DFT results

KReClF5 [#107] was studied in r2SCAN, where its net magnetization equals 0.25 μ_B/atom.

Zr8Ir3Rh3Co2 [#8] was studied in SevenNet-l3i5 (machine-learned potential), where its polycrystalline transverse sound velocity equals 1.566 km/s and its θ_D^el equals 201.5 K.

Within HSE06, the point defect Ta_Sn (3-fold site) in Sn3O4 [#14] (1 of 12 replaced) (remark: doubtful: it includes the strain energy of another functional's geometry) is found to have a substitution energy of 0.54 eV.

Tl4In3GaC6 [Pm] was studied in PET-MAD-S 1.6 (machine-learned potential), where its volume per atom equals 17.8 A^3/atom.

The point defect Mn_Si (site 1 of 2) in palladosilicide (Pd2Si) (16.7% Mn substitution) was studied in PBEsol+DMFT, where its largest lasting magnetic moment of any d shell in the paramagnetic regime equals 4.227 μB and its highest instantaneous on-site magnetic moment of the d electrons equals 4.290 μB.

The point defect Pt_Rh (next to 10 Ir and 2 Rh) in Ir5Rh3 [#65] (1 of 12 replaced) was studied in SG4 (remark: doubtful: it includes the strain energy of another functional's geometry), where its substitution energy equals 0.30 eV.

Within r2SCAN, the point defect Mn_Ru (5-fold site) in LaRu2Sb2 [#67] (1 of 12 replaced) is found to have a lattice parameter a of 6.470 Å, a b lattice parameter of 6.471 Å, a cell parameter along the c axis of 10.41 Å, a doped-site bond distance d_avg, averaged over the 5 nearest neighbours of 2.673 Å and a per-atom volume change ΔV/V_0 of 0.718 %.

Ba2IrCuS6 [#87] was studied in N12 (remark: doubtful: it includes the strain energy of another functional's geometry), where its ΔH_f equals -0.80 eV atom⁻¹.